Simulation summary

crystal & system & theory & remark & result \\
\hline
N dangling bond (back-bonded to two Si) near the SiO$_{2}$/Si$_{3}$N$_{4}$ interface & 4.9 Å into the amorphous Si3N4 from interface 1, total charge +1, reaction: N-H → bare N + H on a nearby anion & HSE06 + transition-state theory with a kT/h prefactor & one path at one site in one model; may include a change elsewhere in the stack; the products have a lower arrangement; not checked against measurements & log10 of the zero-point-corrected reverse rate per second (at 125 °C) 5.4; log10 of the zero-point-corrected reverse rate per second (at 400 °C) 8.7 \\
CoCp2 adsorbed on GaN(0001), with NH2 on three in four of the top Ga atoms and NH3 on the rest & coverage 0.95 per nm², intact & r2SCAN+rVV10 & the slab has an unscreened polarization field & shortest nonbonded distance from adsorbate C to surface H 2.58 Å; largest change in Co-C bond length on adsorption -0.051 Å; largest change in C-C bond length on adsorption 0.027 Å \\
aqueous reaction H10F2N4Si4 (SMILES F[Si]1(F)N[SiH2]N[SiH2]N[SiH2]N1) + H3PO4 → SiF2(OP(O)(OH)2)(NHSiH2NHSiH2NHSiH2NH2) & undissociated molecules at 1 mol/L in pure water, no explicit solvent & LC-ωPBE-D3(BJ)/SMD//B3LYP-D4 & checked against only a few measurements & Gibbs energy of reaction at 25 °C -42.4 kJ/mol \\
gas-phase reaction of RuCl4 with (CH3)2NNH2 to form Ru(CH3N(CH3)NH)Cl3 by proton transfer and HCl elimination & - & ωB97M-V//ωB97X-D3(BJ) & - & Eckart tunneling factor at the highest transition state (100 °C) 1; Eckart tunneling factor at the highest transition state (200 °C) 1; Eckart tunneling factor at the highest transition state (300 °C) 1; Eckart tunneling factor at the highest transition state (400 °C) 1 \\